Simulation summary

crystal, case, method, remark, result
HNMe2 adsorbed on α-cristobalite SiO2(101) with 2.4 OSiMe3 and 2.4 OH per nm², "coverage 0.61 per nm², intact", r²SCAN+rVV10, "distant slab atoms move, so it may depend on the cell's size; one of several forms of this termination", slab deformation energy 0.44 eV; deformation energy of the adsorbate 0.01 eV; adsorbate-surface interaction energy relative to the deformed fragments -1.14 eV; nonlocal correlation contribution to the adsorption energy (dispersion) -0.32 eV
HfI₄ on amorphous HfO₂ with 6.7 OH/nm², "coverage 0.84 per nm², intact", r²SCAN+rVV10, "one small patch, and a learned potential made the glass", slab deformation energy 1.57 eV; deformation energy of the adsorbate 1.58 eV; adsorbate-surface interaction energy relative to the deformed fragments -6.08 eV; nonlocal correlation contribution to the adsorption energy (dispersion) -0.71 eV; zero-point energy change upon adsorption (ΔZPE) 0.01 eV; maximum harmonic frequency of the adsorbate 194 cm⁻¹
Si₂H₆ adsorbed on the clean anatase TiO₂(101) surface, "coverage 0.86 per nm², intact", r²SCAN+rVV10, "at best metastable, as a reacted form is lower in r2SCAN+rVV10", slab deformation energy 0.03 eV; deformation energy of the adsorbate 0.02 eV; adsorbate-surface interaction energy relative to the deformed fragments -0.63 eV; nonlocal correlation contribution to the adsorption energy (dispersion) -0.27 eV
"HfCp2Me2 adsorbed on Si(100)-(2×1), with one H on each dimer atom", "coverage 0.85 per nm², intact", r²SCAN+rVV10, -, slab deformation energy 0.01 eV; deformation energy of the adsorbate 0.02 eV; adsorbate-surface interaction energy relative to the deformed fragments -0.53 eV; nonlocal correlation contribution to the adsorption energy (dispersion) -0.45 eV
"AlH3(NMe3) adsorbed on Ru(0001), with a quarter layer of O in hcp hollows (2×2)", "coverage 0.99 per nm², intact", r²SCAN+rVV10, "at best metastable, as a reacted form is lower in r2SCAN+rVV10", slab deformation energy 0.13 eV; deformation energy of the adsorbate 0.86 eV; adsorbate-surface interaction energy relative to the deformed fragments -3.24 eV; nonlocal correlation contribution to the adsorption energy (dispersion) -0.52 eV
N₂O on the TiN(111) surface with a full monolayer of O substituting for the next N layer, "coverage 1.08 per nm², intact", r²SCAN+rVV10, "an idealized termination; at best metastable, as a reacted form is lower in r2SCAN+rVV10", slab deformation energy 0.00 eV; deformation energy of the adsorbate 0.00 eV; adsorbate-surface interaction energy relative to the deformed fragments -0.21 eV; nonlocal correlation contribution to the adsorption energy (dispersion) -0.14 eV; zero-point energy change upon adsorption (ΔZPE) 0.01 eV; maximum harmonic frequency of the adsorbate 2337 cm⁻¹
SiH3(NEt2) adsorbed on β-Si3N4(0001) with 6.0 NH2 and 6.0 NH per nm², "coverage 0.67 per nm², intact", r²SCAN+rVV10, -, slab deformation energy 0.01 eV; deformation energy of the adsorbate 0.02 eV; adsorbate-surface interaction energy relative to the deformed fragments -0.56 eV; nonlocal correlation contribution to the adsorption energy (dispersion) -0.34 eV
"SiMe2(NMe2)2 adsorbed on fluorinated α-Al2O3(0001), with 15.3 bridging F per nm²", "coverage 0.73 per nm², intact", r²SCAN+rVV10, -, slab deformation energy 0.01 eV; deformation energy of the adsorbate 0.07 eV; adsorbate-surface interaction energy relative to the deformed fragments -0.55 eV; nonlocal correlation contribution to the adsorption energy (dispersion) -0.41 eV
"adsorption system of WCl₅ on hydroxylated ZrO₂(1̄11) (monoclinic phase), 4.5 bridging OH nm^-2", "coverage 0.75 per nm², intact", r²SCAN+rVV10, a bond of the surface opens, slab deformation energy 3.18 eV; deformation energy of the adsorbate 1.52 eV; adsorbate-surface interaction energy relative to the deformed fragments -8.08 eV; nonlocal correlation contribution to the adsorption energy (dispersion) -0.64 eV; zero-point energy change upon adsorption (ΔZPE) 0.02 eV; maximum harmonic frequency of the adsorbate 379 cm⁻¹
"iPrOH adsorbed on Si0.5Ge0.5(100)-(2×1), with one H on each dimer atom", "coverage 0.82 per nm², intact", r²SCAN+rVV10, one random arrangement of the alloy, slab deformation energy 0.01 eV; deformation energy of the adsorbate 0.01 eV; adsorbate-surface interaction energy relative to the deformed fragments -0.39 eV; nonlocal correlation contribution to the adsorption energy (dispersion) -0.23 eV
HfCp(NMe2)3 adsorbed on bare α-MoO3(010), "coverage 0.77 per nm², intact", r²SCAN+rVV10, "the gap nearly closes, so it's sensitive to the cell and method", slab deformation energy 0.55 eV; deformation energy of the adsorbate 1.81 eV; adsorbate-surface interaction energy relative to the deformed fragments -3.77 eV; nonlocal correlation contribution to the adsorption energy (dispersion) -0.77 eV
GeEt4 adsorbed on bare Cu(111), "coverage 0.67 per nm², intact", r²SCAN+rVV10, -, slab deformation energy 0.00 eV; deformation energy of the adsorbate 0.04 eV; adsorbate-surface interaction energy relative to the deformed fragments -0.89 eV; nonlocal correlation contribution to the adsorption energy (dispersion) -0.60 eV
"atomic H adsorbed on GaAs(100)-(2×2), ending in As-S pairs", coverage 0.78 per nm², r²SCAN+rVV10, a bond of the surface opens, slab deformation energy 1.45 eV; adsorbate-surface interaction energy relative to the deformed fragments -3.42 eV; nonlocal correlation contribution to the adsorption energy (dispersion) -0.01 eV; zero-point energy change upon adsorption (ΔZPE) 0.21 eV; maximum harmonic frequency of the adsorbate 2314 cm⁻¹